DFT results

YLuS3 (space group Cmcm) by r2SCAN -> unit-cell parameter a 3.772 angstrom, length of lattice vector b 12.42 angstrom, lattice constant c 9.408 angstrom, ρ 5.427 g/cm^3, mean nearest-neighbour (NN) spacing 2.659 angstrom, average distance from Lu to its 6 nearest neighbors 2.658 angstrom